First-principles data

| Crystal | Space group | System | Method | Calculated band gap [eV] | measured |
|---|---|---|---|---|---|
| LiNaPb2Br4Cl2 | P1 | - | hybrid DFT (HSE06) | 4.04 | - |
| α-elemental tin | - | (311) slab, 5.9 Å film, hydrogen-capped | SCAN+rVV10 | 1.35 | bulk Sn (α, Fd-3m): band gap = 0.0 eV (300 K) |
| rock-salt strontium monoselenide | Fm3̄m | - | GW (G0W0@PBE) | 3.39 | band gap = 3.81 eV (NaCl type, single crystal, 2 K, indirect, X conduction band to Γ valence band) |
| orthorhombic SrScCuSeTe₂ | Cmcm | (110) slab, 11.9 Å film | optB86b-vdW | 0.74 | - |
| Ti₃Ir₂NiIn₂Al | - | (010) slab, about 13 Å thick (on the ordered crystal's own axes), with Pb for the outermost In | hybrid DFT (HSE06) | 0.00 | - |
| Mg₃PdZn | - | (110) slab, about 9 Å thick (on the ordered crystal's own axes), with In for the outermost Mg | hybrid DFT (HSE06) | 0.00 | - |
| Zr2Ni2GaSb | I-42d | (110) surface, 4.2 Å film | hybrid DFT (HSE06) | 0.25 | - |
| LaIrGeN | - | (100) film, about 10 Å thick (on the ordered crystal's own axes), with Pd for the outermost Ir | DFT-PBEsol | 0.00 | - |